DFT results

Crystal & Symmetry & Functional & Be K-edge XANES first-peak cross section (BSE) [Mb] \\
\hline
BeCH₄Cl₂ & No. 40 & the Bethe-Salpeter equation for an X-ray absorption spectrum (on r2SCAN's bands) & 27.1 \\